{"formula": "nitrogen interstitial in the subsurface region of tetragonal MoSi2(112) (Si-terminated)", "case": "4 N adatoms per cell (4.8 nm⁻²), the most weakly bound one moved to its preferred subsurface site no deeper than 2.15 Å while the rest remain adsorbed", "xc": "rev-vdW-DF2", "maximum displacement of a substrate atom due to all N atoms in the supercell [Å]": 0.56, "energy cost of the host-lattice distortion caused by all N atoms in the cell together [eV]": 2.76}
{"formula": "amorphous SiO2 with 4.1 OH per nm²", "case": "reaction O-[C4H12NSi]* + Hf(NEtMe)4 → O-Hf(NEtMe)3* + [C4H12NSi]NEtMe (Hf(NEtMe)4 = tetrakis(ethylmethylamido)hafnium) at a full inhibitor layer of bis(dimethylamino)dimethylsilane (bound by SiMe2(NMe2)2 + H* → SiC4H12N* + C2H7N; 2.1 per nm²), 1.45 nm² cell, gas at 10 Pa", "xc": "transition-state theory on rev-vdW-DF2//r2SCAN+rVV10", "remark": "not checked against measurements; an unconfirmed saddle; one patch of a glass that a learned potential made; the separated products may be too high; the slab has a lower form; with estimated vibrations", "log10 of the net rate per site in s⁻¹ at 150 °C, ignoring competing reactions": -29.5, "log10 of the net rate per site in s⁻¹ at 250 °C, ignoring competing reactions": -25.4, "log10 of the net rate per site in s⁻¹ at 350 °C, ignoring competing reactions": -22.5}
{"formula": "gaseous SiMe3Et⁺", "case": "doublet, cation of: ethyltrimethylsilane", "xc": "ωB97X-D3(BJ)", "zero-point energy [eV]": 4.744}
{"formula": "oxygen vacancy with 2 incorporated hydrogen atoms near the interface of amorphous SiO2 on amorphous InGaZnO4", "case": "in the amorphous InGaZnO4, 0.8 Å away from interface 1", "xc": "HSE06 hybrid DFT", "remark": "one site in one model; a lower structure may be missing; the passivant doesn't stay bonded at the defect; includes a wider rearrangement of the stack; an unsure charge correction; its depth differs with its charge; not checked against measurements", "binding energy (positive if bound) relative to 2 separate atoms of interstitial H 4.1 Å into the amorphous SiO2, Fermi level at the VBM of amorphous InGaZnO4 [eV]": 2.06, "dissociation energy into 2 separate interstitial H atoms 4.1 Å into amorphous SiO2 (positive if bound), Fermi level at the conduction band minimum of amorphous InGaZnO4 [eV]": 2.06}
{"formula": "La in place of Hf paired with a vacancy of O at the 180° domain wall on (010) in polar orthorhombic (Pca21) Hf0.5Zr0.5O2", "case": "with the tetragonal pattern reversed and the polar layers in register, which is locally Pbca, cations ordered in planes that alternate along c, charge +1, defect at (0, 0, 0) and (0.25, -0.25, -0.25) of the non-polar parent's cell, 3-fold O site, one defect per 53 Å² of wall, wall moving with oxygen crossing the cation plane", "xc": "HSE06 on r2SCAN+rVV10 geometries", "remark": "not checked against measurements; the defect partly reverses its neighbours; the defect changes its form as the wall passes; a layer can be half reversed, so the wall's places are only nominal; a lower path may be missing; a lower form on the path isn't counted; a well on the path isn't counted; an upper bound; uncorrected for its images' field, which can attract the wall", "Ea for the wall step through the defect, easier direction [eV]": 1.352, "activation energy for the domain wall to step through the defect (harder direction) [eV]": 1.650}
{"formula": "amorphous In-Ga-Zn oxide (In:Ga:Zn = 10:1:1)", "case": "In atom (bonded to 6 O; 3.59 Å from the defect) at interstitial H (charge -1; as H on metal; nearest metals In at 1.9 Å, In at 2.2 Å, In at 2.5 Å, In at 3.4 Å and In at 3.6 Å)", "xc": "r2SCAN meta-GGA", "remark": "not checked against measurements; a learned potential made the glass; usually not the lowest form at this charge; includes a lasting rearrangement of the glass; without the cell's charged background, about 0.2 eV higher per unit of positive charge; with the core hole its sign may differ", "ΔEB(In 1s, initial state) with respect to the pristine-film In average [eV]": -0.42, "In 1s binding energy shift without final-state effects, relative to the same atom in the absence of the defect [eV]": 0.15}
{"formula": "Al in place of Hf at the 180° domain wall on (010) in polar orthorhombic (Pca21) HfO2", "case": "with the tetragonal pattern reversed and the polar layers in register, which is locally Pbca, charge -1, defect at (0, 0, 0) of the non-polar parent's cell, one defect per 53 Å² of wall, wall moving with oxygen crossing the cation plane", "xc": "PBEsol on r2SCAN+rVV10 geometries", "remark": "not checked against measurements", "domain-wall propagation barrier in the absence of the defect, at equal wall area [eV]": 0.806}
{"formula": "first transition state in the aqueous cleavage of the Si-N bond of Si(OH)3-NHSiH3 (a cluster model of silicon nitride) by water (helped by acetic acid)", "case": "3 further explicit waters, etchant at 1 mol/L, associative path; at this point: Si-O forms", "xc": "ωB97M-V/SMD//B3LYP-D4", "Si(central)–N(leaving) Wiberg index": 0.50, "partial charge on the central Si from IAO population analysis [e]": 1.87, "IAO charge on the leaving N [e]": -0.96, "Wiberg bond index (WBI) for the incipient Si–O bond": 0.21}
{"formula": "atomic P adsorbed on Co(0001)", "xc": "optB88-vdW//rev-vdW-DF2", "remark": "the same calculation in rev-vdW-DF2 missed its lab check", "formation energy referenced to gas-phase PH3 and H2 [eV]": -1.47}
{"formula": "gas-phase dissociative ionization e⁻ + nacnac → CH3NC(CH3)CHCCH3 + NMe⁺ (rearranged) + 2 e⁻", "case": "parent molecule: the neutral radical of the N,N'-dimethyl-2,4-pentanediiminato ligand", "xc": "PBE0-D3(BJ)//ωB97X-D3(BJ)", "remark": "not checked against measurements", "Eth (thermochemical, 0 K) [eV]": 11.74}
{"formula": "bare TiN(100)", "case": "ordered monolayer of the thiol C6H6S (R-SH → RS* + ½ H2, R = phenyl), 4.48 molecules per nm², 2 per cell", "xc": "rev-vdW-DF2", "remark": "this kind of calculation missed its lab check", "monolayer height, measured from the uncoated surface's highest atom to the molecules' highest atom with H omitted [Å]": 5.7}
{"formula": "4H-SiC (P63mc) with a substitutional P concentration of 1.3×10²¹/cm³ (2.78% of C lattice sites)", "case": "neutral impurity under periodic boundary conditions, hexagonal-layer site surrounded by 4 Si, site-symmetry group 3m, cell held at the undoped r2SCAN lattice, without spin-orbit coupling", "xc": "HSE06 on r2SCAN geometries", "remark": "not checked against measurements; another form is close in energy, and other methods may prefer it", "dopant-induced VB edge shift (host-core reference) [eV]": 0.014, "retained spectral weight at the valence band maximum (VBM) [%]": 96, "P contribution to the valence band maximum [%]": 5.5, "conduction-band shift ΔEc relative to the undoped crystal, aligned at the host cores [eV]": -0.164, "unfolded weight at the conduction band edge Ec [%]": 98, "CBM weight on P [%]": 2.8}
{"formula": "InGaZnO4 with an amorphous structure", "case": "one H2 molecule, at the bottleneck window of one cell, a ring made up of 2 Ga, 1 In, 1 Zn and 4 O, centered 1.75 Å from the nearest atom of the guest-free glass, shortest contact r(H···O) = 1.88 Å", "xc": "rev-vdW-DF2 on r2SCAN+rVV10 geometries", "remark": "not checked against measurements; a learned potential made the glass; for the intact gas, which may also react with the glass; a lower path may be missing", "bottleneck energy of the easiest permeation path through the glass, relative to the permeant in vacuum [eV]": 1.82, "diffusion barrier (highest point on the lowest-barrier path through the glass, relative to the lowest-energy site) [eV]": 1.51}
{"formula": "2H-MoS2", "sg": "P63/mmc", "case": "interstitial As", "xc": "G0W0 from r2SCAN + r2SCAN+rVV10 relaxation energies", "remark": "a lower state may be missing; a charge may not be stable; not converged with the cell's size; not checked against measurements", "(+2/+3) CTL above the VBM [eV]": -0.14}
{"formula": "reaction MnI(CO)4(g) + e⁻ → Mn(CO)4⁺(g) + I(g) + 2e⁻", "xc": "B2GP-PLYP-D3(BJ)//ωB97X-D3(BJ)", "remark": "not checked against measurements; a ground state's spin is unsure", "Eth (thermochemical, 0 K) [eV]": 10.77}
{"formula": "hydrogenated amorphous silicon carbonitride (a-SiCN:H, 39 at.% H, Si36N22C28H54 cell)", "case": "reaction Si-H + H2O → Si-OH + H2 of one molecule with one Si-H bond, one typical bond, r(Si–H) = 1.5 Å, CN(attacked Si) = 1 H + 1 N + 2 C, CN(leaving H) = 1 Si", "xc": "r2SCAN+rVV10", "remark": "not checked against measurements; the glass is a bond-switching model", "ΔE(free molecule + empty glass → pre-reaction complex) [eV]": -0.47}
{"formula": "NiSi2", "sg": "Fm-3m", "case": "freestanding 1.55 nm thick membrane with (111) surface orientation, made, atomic layers: 15, termination: Si on Ni (both faces), unrelaxed first interlayer spacing: 0.78 Å, temperature: 300 K, current direction: [1-21]", "xc": "PBEsol on rescaled r2SCAN geometries", "remark": "not checked against measurements", "ballistic conductance divided by width (Gb/W) [G₀/nm]": 10.2, "area-specific ballistic conductance G_bal/A [×10¹⁵ S/m²]": 0.505, "Sharvin conductance per unit area relative to the bulk value": 0.831, "σ/σ_bulk in the constant relaxation time approximation with τ = τ_bulk": 0.735}
{"formula": "β-N4Si3", "case": "pair made of silicon-site boron and silicon-site carbon, charge 0, spin 1/2, about C1 symmetry, nucleus: Si with 4 N at 1.72 to 1.73 Å, 1.72 Å from the atom with the most spin, the lower in isotropic coupling's size of 2 such", "xc": "HSE06 hybrid DFT", "remark": "the isotropic part lacks core polarization", "smallest-magnitude principal value of the ²⁹Si hyperfine tensor [MHz]": 29.3, "intermediate-magnitude principal value of the ²⁹Si hyperfine tensor [MHz]": 30.4, "silicon-29 hyperfine interaction along the principal axis of strongest coupling [MHz]": 31.9}
{"formula": "rutile O2Ti", "case": "titanium-site silver, μ_tot(q = -2) = 1 μB, μ_tot(q = -3) = 0 μB", "xc": "HSE06 hybrid DFT", "remark": "depends on the cell's size", "ΔQ (-2/-3) [amu^½ Å]": 1.89, "peak atomic displacement for the -2/-3 charge-state pair [Å]": 0.17}
{"formula": "Al(C2H5)3F* + IrF5* -> Al(C2H5)2F* + Ir(C2H5)F5* on Al/Ir-terminated IrAl (110)", "xc": "r2SCAN+rVV10//rev-vdW-DF2", "remark": "this method puts whole depositions too far uphill; a bond is so stretched that an adsorbate may be little more than its pieces", "reaction energy with each species adsorbed separately [eV]": 0.28}
{"formula": "zircon-type O4SiZr", "case": "oxygen divacancy, charge-state-specific ground-state geometry", "xc": "HSE06 hybrid DFT", "remark": "its two charges lie on unlike sites or axes; not checked against measurements", "(+1/+4) CTL above the VBM [eV]": 3.40}
{"formula": "an isolated pair of neutral Cd and La atoms", "case": "lowest electronic state found, head-on collision, by centre-of-mass energy", "xc": "scalar-relativistic r2SCAN", "remark": "not checked against measurements; r2SCAN's free La atom has a configuration that isn't the lowest in CCSD(T)", "distance of closest approach r0 at E = 1 eV [Å]": 2.418, "distance of closest approach r0 at E = 3 eV [Å]": 2.195, "distance of closest approach r0 at E = 10 eV [Å]": 1.876, "distance of closest approach r0 at E = 30 eV [Å]": 1.565, "distance of closest approach r0 at E = 100 eV [Å]": 1.243}
{"formula": "an intermediate of the gas-phase insertion Ti(CH3)Cl3 + SiH2 → Ti(SiH2Cl)(CH3)Cl2", "case": "singlet, with both the old and the new bonds", "xc": "ωB97X-D3(BJ)", "entropy relative to the separated reactants at 298 K and 1 bar [J/(mol K)]": -154.7, "Hirshfeld partial charge summed over the first reactant's atoms [e]": -0.13}
{"formula": "Ru(0001), with a quarter layer of O in hcp hollows (2×2)", "case": "surface Ru atom (bonded to 9 Ru, and to N of the adsorbate; 1.2 Å below the adsorbate-free surface's top heavy atom) beside intact adsorbed aniline, coverage 0.99 per nm²", "xc": "PBEsol ΔSCF on r2SCAN+rVV10 geometries", "remark": "its lab check passed, but had no case like this", "binding energy Eb of the ruthenium 3d5/2 level with respect to the Fermi energy after calibration to one experimental line [eV]": 279.73, "Ru 3d5/2 binding energy shift relative to the substrate peak [eV]": -0.26}
{"formula": "aqueous Ge-Si scission with OH⁻ as the etching species (Ge(OH)3-SiH3 cluster for SiGe)", "case": "explicit solvation by 3 further H2O, 1 mol dm⁻³ etchant, by an associative mechanism", "xc": "LC-ωPBE-D3(BJ)/SMD//B3LYP-D4", "remark": "this method missed its lab check; the change with temperature is unreliable; ωB97M-V's barriers for Ge and SiGe are far above those from measured etch rates", "log10 k (Eyring, per bond, k in s⁻¹, 80 °C, 1 M etchant)": -2.7}
{"formula": "amorphous In-Ga-Zn oxide (In:Ga:Zn = 2:1:3)", "case": "O atom (bonded to 2 Ga and 1 Zn at 1.85 to 1.91 Å), defect-free, quenched sample 1", "xc": "HSE06 on r2SCAN geometries", "remark": "such values missed their lab check; a learned potential made the glass", "¹⁷O QCC (C_Q) [MHz]": 5.07}
{"formula": "rearranged hydroxylated h-La2O3(0001) (OH-terminated) + 5.0 adsorbed HF/nm²", "case": "reaction HF(g) → HF(surface, split or whole), periodic surface cell, 1.20 nm² in area", "xc": "r2SCAN+rVV10", "remark": "not checked against measurements; a rebuilt layer, which a real surface needn't reach", "mean reaction energy between zero coverage and this coverage [eV]": -2.15, "mean energy change of the reaction on going from 3.3 nm⁻² to this coverage [eV]": -2.19}
{"formula": "a-InZnO (In:Zn = 1:1)", "case": "O atom (bonded to 2 In and 2 Zn; 2.92 Å from the defect) at an O vacancy (charge +2; the missing O was bonded to 3 In and 1 Zn; nearest metals Zn at 2.1 Å, In at 2.4 Å, In at 2.6 Å, In at 2.7 Å and Zn at 2.8 Å)", "xc": "HSE06 on r2SCAN geometries", "remark": "such values missed their lab check; a learned potential made the glass", "¹⁷O QCC (C_Q) [MHz]": -1.84}
{"formula": "the gas-phase dissociative electron attachment e⁻ + SnF4(NHMe2) → SnF3(NHMe2) + F⁻", "xc": "PBE0-D3(BJ)//ωB97X-D3(BJ)", "remark": "not checked against measurements", "Eth (thermochemical, 0 K) [eV]": 1.41}
{"formula": "gaseous Zn(C2H5)(hfac)", "case": "10 Pa in 100 Pa of N2, hfac: hexafluoroacetylacetonate", "xc": "unimolecular rate theory on ωB97M(2)//PBE0-D3(BJ)", "remark": "the same calculation in ωB97M-V missed its lab check on main-group rates", "log₁₀ of the overall single-step unimolecular decomposition rate (s⁻¹) at 100 °C": -15.6, "log₁₀ of the overall single-step unimolecular decomposition rate (s⁻¹) at 200 °C": -9.6, "log₁₀ of the overall single-step unimolecular decomposition rate (s⁻¹) at 300 °C": -5.7, "log₁₀ of the overall single-step unimolecular decomposition rate (s⁻¹) at 400 °C": -2.6, "decomposition temperature at a total one-step unimolecular rate of 0.01 s⁻¹ [°C]": 420}
{"formula": "gas-phase reaction Mo(NMe2)4 → MoH(NMe2)3 + MeN=CH2", "xc": "transition-state theory on ωB97M-V//PBE0-D3(BJ)", "remark": "not checked against measurements; the saddle lies below the separated products; unsure, as CCSD(T) disagrees; a ground state's spin is unsure; the products need a change of spin", "decadic logarithm of k∞ in s⁻¹ at a temperature of 200 °C": -1.4, "decadic logarithm of k∞ in s⁻¹ at a temperature of 300 °C": 1.2, "decadic logarithm of k∞ in s⁻¹ at a temperature of 400 °C": 3.1}
{"formula": "gas-phase reaction e + Si2H5Cl → SiH2ClSiH2⁺ + H + 2e with rearrangement of the fragment ion", "case": "parent molecule: chlorodisilane", "xc": "ωB97M-V//ωB97X-D3(BJ)", "remark": "not checked against measurements", "Eth (thermochemical, 0 K) [eV]": 10.89}